First-principles data

Crystal & Space group & Case & Functional & Remark & Result \\
\hline
C$_{3}$H$_{9}$ISn & P2$_{1}$/m & at 4.5 GPa & rVV10 & doubtful: the cells may differ in a second way, such as a distortion that only some of them made, so their differences needn't come from the stated change; without LO-TO splitting & highest zone-center phonon frequency 3137 cm-1 \\
Lu$_{2}$Sr$_{2}$O$_{5}$ & P4/mmm & - & HSE06 & - & mean electron effective mass 0.37 m_e \\
RbPbCl3 & R-3 & +0.8% biaxial strain in the (11-20) plane & PBEsol & - & theoretical smallest direct gap 3.720 eV \\
2H-TaS$_{2}$ & - & +2.4% uniaxial strain along [1-100] & GW (G0W0 from PBE) & - & density of states within about 0.2 eV of the Fermi level 0.736 states/eV per atom \\
GaCd$_{2}$LiTe$_{4}$ & I$\bar{4}$2m & - & PBEsol+D3(BJ) & - & volume 30.3 Å³/atom \\
Ti4Pt5Pd & P4/mmm & - & PBEsol & - & density of states within about 0.2 eV of the Fermi level 1.054 states/eV per atom; shear modulus (Hill average) 88.29 GPa; Young's modulus (Hill average) 233.8 GPa; elastic constant C11 350.5 GPa; elastic constant C12 129.2 GPa; elastic constant C13 169.8 GPa \\
Nb$_{2}$CN & P$\bar{3}$m1 & -0.75% biaxial strain in the (10-10) plane & PBEsol & - & volume 10.6 Å³/atom \\
SnGa$_{2}$PtO$_{6}$ & R3 & - & MACE-MPA-0 (machine-learned potential) & - & lowest optical phonon at the zone centre (negative if imaginary) -88.84 cm⁻¹ \\
InHf$_{2}$N & P6$_{3}$/mmc & - & r2SCAN & - & density of states within about 0.2 eV of the Fermi level 0.342 states/eV per atom \\
Ni9ZnGa2 & P4/mmm & - & PBEsol+DMFT & - & theoretical band gap 0.00 eV \\
Pb$_{4}$MgS$_{3}$Se$_{2}$ & I4/mmm & - & HSE06 & - & lattice constant a 4.239 Å; lattice constant c 29.66 Å; density 6.900 g/cm³; mean distance to the nearest neighbour 2.736 Å \\
CsMg4PAs2 & P4/mmm, #123 & - & AM05 & - & bulk modulus 29 GPa \\